Calculated properties

Within PET-OMat-S+D3(BJ) (machine-learned potential), Cl substituting for S (site 3 of 3) in Sn2S3Se in P3m1 (1 in 12) is found to have an energy of substitution of -0.66 eV.